First-principles data

low-density a-InGaZnO4 model with ρ = 5.53 g·cm⁻³, O atom (bonded to 1 In and 3 Zn; 3.88 Å from the defect) at an O vacancy holding two H (charge +2; as one H on metal and a hydroxyl; the missing O was bonded to 1 Ga and 2 Zn; nearest metals Ga at 2.1 Å, Zn at 2.2 Å, Zn at 2.5 Å, Zn at 3.3 Å and Ga at 3.9 Å); r2SCAN (remark: not checked against measurements; a learned potential made the glass; without the cell's charged background, about 0.2 eV higher per unit of positive charge; with the core hole its sign may differ); initial-state O 1s binding-energy shift (relative to its element's mean in the defect-free film): 0.03 eV; initial-state O 1s binding-energy shift (relative to the same atom without the defect): 0.03 eV